{"compound": "BaSrCu2Zn2", "space_group": "P-3m1", "method": "hybrid DFT (HSE06)", "remark": "doubtful", "density of states N(E) averaged over approximately E_F ± 0.2 eV [states/eV per atom]": 0.548}
{"compound": "rock-salt AgBr", "space_group": "Fm-3m, no. 225", "measured": "static permittivity 12.5 (298 K)", "method": "DFT (PBEsol)", "ε(0)": 13}